Q: What does DFT (r2SCAN) give for hexagonal As2 Fe6 Si1 (space group P-62m, No. 189)?
A: The V/N is 13 A^3/atom.

Task: estimate the DFT (r2SCAN) result for rhombohedral magnesium aluminum niobium oxide (MgAl6Nb6O18) (space group R-3, No. 148).
Answer: formation energy -2.9 eV/atom